crystal, method, log₁₀ of the hole density in cm⁻³, thermal ionisation energy of the acceptor [eV], log10 of the compensating charge concentration in cm⁻³, chemical potential excess over saturation [eV]
"Al-doped 4H-SiC (N_Al = 10^18.3 cm⁻³, T_growth = 1900 °C, anion share = 1)", VASP (PBEsol), 17.67, 0.160, 13.79, -1.39